[PBEsol on HSE06 geometries] alpha-Al2O3 [R-3c], Pt on Al's site, charge -1, spin 1, about C3 symmetry, nucleus: Al with 6 O at 1.89 to 1.95 Å, 2.71 Å from the atom with the most spin (remark: the isotropic part lacks core polarization): isotropic ²⁷Al hyperfine coupling a = -3.57 MHz, axial ²⁷Al hyperfine coupling b (A∥ = a + 2b) = 0.62 MHz
[r²SCAN on HSE06 geometries] wurtzite AlN [P63mc], Os on Al's site, charge +2, spin 1/2, about Cs symmetry, nucleus: Al with 4 N at 1.87 to 1.95 Å, 3.25 Å from the atom with the most spin, mean of 2 alike (remark: the isotropic part lacks core polarization): isotropic ²⁷Al hyperfine coupling a = 7.26 MHz, axial ²⁷Al hyperfine coupling b (A∥ = a + 2b) = 1.98 MHz